First-principles data

At the DFT-r2SCAN level, Y₃Al₁₁ (space group Immm, no. 71) shows an elastic constant (C11) of 123 GPa, an elastic constant (C12) of 57.3 GPa, an elastic constant (C13) of 62.9 GPa, an elastic constant (C22) of 133 GPa, an elastic constant (C23) of 60.1 GPa and an elastic constant (C33) of 116 GPa. At the r²SCAN+U level, strontium nickel niobate (space group P3̄m1, no. 164) shows an elastic constant (C11) of 273 GPa, an elastic constant (C12) of 101 GPa, an elastic constant (C13) of 101 GPa, an elastic constant (C33) of 279 GPa, an elastic constant (C44) of 84.8 GPa and an elastic constant (C14) of -1.6 GPa.